DD-RSH-CAM run on InAlP2 (space group P-4m2), Ag on In's site finished: zero-phonon line (ZPL) for electron capture at q = -1 = 1.29 eV, E_rel (e⁻ capture at q = -1) = 0.17 eV, mean energy of the phonons coupled to electron capture by a center of charge -1 = 37 meV, Huang–Rhys factor (lower bound) for electron capture in the -1 charge state = 4.7, configuration-coordinate crossing-point barrier for electron capture by the -1 charge state = 1.82 eV, emission maximum assuming radiative electron capture by a center of charge -1 = 1.12 eV
DD-RSH-CAM run on rhombohedral YOF, Ni substituting for Y (remark: this method missed its lab check on levels) finished: zero-phonon line (ZPL) for electron capture at q = 0 = 5.75 eV, E_rel (e⁻ capture at q = 0) = 1.88 eV, mean energy of the phonons coupled to electron capture by a center of charge 0 = 71 meV, Huang–Rhys factor (lower bound) for electron capture in the 0 charge state = 26.5, configuration-coordinate crossing-point barrier for electron capture by the 0 charge state = 1.99 eV, emission maximum assuming radiative electron capture by a center of charge 0 = 3.87 eV
DD-RSH-CAM run on CdI2-type HfS2, Bi substituting for Hf (remark: may be too shallow; a less sure level; this method missed its lab check on levels) finished: zero-phonon line (ZPL) for electron capture at q = 0 = 1.59 eV, E_rel (e⁻ capture at q = 0) = 0.30 eV, mean energy of the phonons coupled to electron capture by a center of charge 0 = 32 meV, Huang–Rhys factor (lower bound) for electron capture in the 0 charge state = 9.1, configuration-coordinate crossing-point barrier for electron capture by the 0 charge state = 1.42 eV, emission maximum assuming radiative electron capture by a center of charge 0 = 1.30 eV
r2SCAN with HSE06 band edges run on ordered In0.25Al0.75P (space group #215), interstitial Pd atom, ordered alloy (remark: a lower state may be missing) finished: zero-phonon line (ZPL) for electron capture at q = +1 = 2.11 eV, E_rel (e⁻ capture at q = +1) = 0.21 eV, mean energy of the phonons coupled to electron capture by a center of charge +1 = 34 meV, Huang–Rhys factor (lower bound) for electron capture in the +1 charge state = 6.2, configuration-coordinate crossing-point barrier for electron capture by the +1 charge state = 4.40 eV, full width at half maximum of the emission band at 300 K for electron capture at charge +1 = 0.26 eV
DD-RSH-CAM run on tetragonal perovskite BaTiO3, vanadium substituting for Ti (remark: the perfect host is probably unstable at 0 K; a charge may not be stable; this method missed its lab check on levels) finished: zero-phonon line energy E_ZPL for capture of a hole by the defect with charge -1 = 2.36 eV, Franck–Condon shift for hole capture at charge -1 = 1.46 eV, ⟨ħω⟩ (h⁺ capture, initial q = -1) = 75 meV, lower bound on the HR factor for hole capture at charge -1 = 19.5, classical activation barrier to radiationless hole capture at a centre of charge -1 = 0.14 eV, PL peak position for radiative hole capture by the -1 charge state = 0.89 eV
DD-RSH-CAM run on alpha-quartz GeO2 (space group #152), interstitial Fe atom (remark: a lower state may be missing; this method missed its lab check on levels) finished: zero-phonon line (ZPL) for electron capture at q = +3 = 5.67 eV, E_rel (e⁻ capture at q = +3) = 1.17 eV, mean energy of the phonons coupled to electron capture by a center of charge +3 = 76 meV, Huang–Rhys factor (lower bound) for electron capture in the +3 charge state = 15.3, configuration-coordinate crossing-point barrier for electron capture by the +3 charge state = 4.35 eV, emission maximum assuming radiative electron capture by a center of charge +3 = 4.50 eV
HSE run on ordered Ga0.5Al0.5Sb (space group #115), Ti substituting for Ga, ordered alloy (remark: this method missed its lab check on levels) finished: zero-phonon line energy E_ZPL for capture of a hole by the defect with charge -1 = 0.71 eV, Franck–Condon shift for hole capture at charge -1 = 0.08 eV, PL peak position for radiative hole capture by the -1 charge state = 0.63 eV, emission FWHM at 300 K for hole capture in charge state -1 = 0.15 eV
r2SCAN with HSE06 band edges run on B-Nb2O5 (space group #15), Re substituting for Nb finished: zero-phonon line energy E_ZPL for capture of a hole by the defect with charge +1 = 2.65 eV, Franck–Condon shift for hole capture at charge +1 = 0.78 eV, ⟨ħω⟩ (h⁺ capture, initial q = +1) = 82 meV, lower bound on the HR factor for hole capture at charge +1 = 9.4, classical activation barrier to radiationless hole capture at a centre of charge +1 = 1.13 eV, emission FWHM at 300 K for hole capture in charge state +1 = 0.62 eV
HSE run on luzonite Ga3AlAs4 (space group P-43m), Sn on As's site, an ordered alloy (remark: not checked against measurements) finished: zero-phonon line (ZPL) for electron capture at q = 0 = 1.27 eV
HSE run on MgAl2O4 spinel (space group #227), Nb substituting for Mg finished: zero-phonon line energy E_ZPL for capture of a hole by the defect with charge +1 = 3.81 eV, Franck–Condon shift for hole capture at charge +1 = 1.25 eV, ⟨ħω⟩ (h⁺ capture, initial q = +1) = 91 meV, lower bound on the HR factor for hole capture at charge +1 = 13.8, classical activation barrier to radiationless hole capture at a centre of charge +1 = 1.30 eV, PL peak position for radiative hole capture by the +1 charge state = 2.56 eV
HSE run on zinc-blende CdTe (space group F-43m), Sb on Te's site (remark: not checked against measurements) finished: zero-phonon line (ZPL) for electron capture at q = 0 = 1.16 eV, E_rel (e⁻ capture at q = 0) = 0.26 eV, mean energy of the phonons coupled to electron capture by a center of charge 0 = 16 meV, Huang–Rhys factor (lower bound) for electron capture in the 0 charge state = 16.0, configuration-coordinate crossing-point barrier for electron capture by the 0 charge state = 0.79 eV, emission maximum assuming radiative electron capture by a center of charge 0 = 0.90 eV
r2SCAN with HSE06 band edges run on zinc-blende CdS (space group #216), interstitial Fe atom (remark: a lower state may be missing) finished: zero-phonon line energy E_ZPL for capture of a hole by the defect with charge +1 = 1.49 eV, Franck–Condon shift for hole capture at charge +1 = 0.84 eV, ⟨ħω⟩ (h⁺ capture, initial q = +1) = 18 meV, lower bound on the HR factor for hole capture at charge +1 = 46.8, classical activation barrier to radiationless hole capture at a centre of charge +1 = 0.13 eV, emission FWHM at 300 K for hole capture in charge state +1 = 0.50 eV
HSE run on 2H-MoS2 (space group P63/mmc), Ag on Mo's site finished: zero-phonon line (ZPL) for electron capture at q = 0 = 0.82 eV, emission maximum assuming radiative electron capture by a center of charge 0 = 0.80 eV
r2SCAN with HSE06 band edges run on ordered Mg0.125Zn0.875Se (space group #216), Si substituting for Se, ordered alloy, 16e site, CN = 4 (Zn), mean bond 2.47 Å (remark: may be too deep) finished: zero-phonon line (ZPL) for electron capture at q = +2 = 1.83 eV, E_rel (e⁻ capture at q = +2) = 1.71 eV, mean energy of the phonons coupled to electron capture by a center of charge +2 = 14 meV, Huang–Rhys factor (lower bound) for electron capture in the +2 charge state = 118.4, configuration-coordinate crossing-point barrier for electron capture by the +2 charge state = 0.00 eV
HSE run on ordered GeSe0.25S0.75 (space group #2), As substituting for S, atomically ordered alloy, substitution at the 2i Wyckoff site, 3 neighbouring Ge atoms, average site–Ge distance 2.44 Å (remark: a charge may not be stable; not checked against measurements) finished: zero-phonon line (ZPL) for electron capture at q = 0 = 1.41 eV, E_rel (e⁻ capture at q = 0) = 0.20 eV, mean energy of the phonons coupled to electron capture by a center of charge 0 = 23 meV, Huang–Rhys factor (lower bound) for electron capture in the 0 charge state = 8.6, configuration-coordinate crossing-point barrier for electron capture by the 0 charge state = 1.88 eV, emission maximum assuming radiative electron capture by a center of charge 0 = 1.21 eV
DD-RSH-CAM run on ordered Mg0.25Zn0.75Se (space group #215), Au substituting for Zn, ordered alloy (remark: a lower state may be missing; this method missed its lab check on levels) finished: zero-phonon line (ZPL) for electron capture at q = 0 = 2.23 eV, E_rel (e⁻ capture at q = 0) = 0.27 eV, mean energy of the phonons coupled to electron capture by a center of charge 0 = 24 meV, Huang–Rhys factor (lower bound) for electron capture in the 0 charge state = 11.1, configuration-coordinate crossing-point barrier for electron capture by the 0 charge state = 3.58 eV, emission maximum assuming radiative electron capture by a center of charge 0 = 1.96 eV